- MnTlSbI6 (11-20) [P312], 11.3 Å film: r2SCAN surface formation energy 0.13 J/m²
- Ba2Al3 [P-1], neutral Al vacancy (site 1 of 2), 30-atom cell, Ba-rich: r2SCAN+SOC (remark: doubtful: it includes the strain energy of another functional's geometry) E_f 0.52 eV
- PtTa2 [I4/mcm]: PBEsol incompressibility 255 GPa
- Al6Fe4Cr [Immm]: MACE-MPA-0 (machine-learned potential) atomic volume 13.2 Å³ per atom
- AuGaY2 [Amm2]: r2SCAN atomic volume 23.8 Å³ per atom
- FeB4O7 [Cmcm]: HSE06 calculated electronic gap between occupied and empty levels 3.861 eV, maximum site-projected spin moment 3.558 Bohr magnetons
- Sn3Cd4GeAs8 [C2]: MS-PBEl atomic volume 28.0 Å³ per atom
- AuRhHf4 [P4/mmm], neutral hafnium monovacancy (12-fold site), 24-atom cell, from the pure elements: mBEEF (remark: doubtful: it includes the strain energy of another functional's geometry) E_f 3.61 eV
- BiSrLi (100) [Pnma], 4.0 Å film: HSE06 ionization energy 2.97 eV
- Ca4Cu [Pm-3m], Au substituting for Cu, 1 in 8: r2SCAN (remark: doubtful) electronic density of states near the Fermi level (within about 0.4 eV) 0.979 states/eV per atom
- Fe2CoAl [F-43m], (110) surface, 8.0 Å film: r2SCAN magnetic moment per atom 1.68 Bohr magnetons per atom
- Al2ZnCu4Mn [P4/mmm]: r2SCAN electronic density of states near the Fermi level (within about 0.4 eV) 0.319 states/eV per atom, spin polarization near the Fermi level -20.55 %, maximum site-projected spin moment 3.672 Bohr magnetons
- Ni3Ru4Mo [Pmm2], substitutional cobalt impurity at the ruthenium site (next to 4 Mo, 4 Ni and 4 Ru), 1 in 16: r2SCAN substitution energy 0.40 eV
- B11 TiAg [P4/nmm]: vdW-DF2 electronic density of states near the Fermi level (within about 0.4 eV) 0.654 states/eV per atom
- In2AgNaTe4 [I-42m], substitutional mercury impurity at the indium site, 1 in 8: SOGGA11 (remark: doubtful: it includes the strain energy of another functional's geometry) substitution energy 1.12 eV
- ZrMoN2 [Pnma], (010) surface, 4.5 Å film: HSE06 calculated bandgap 0.00 eV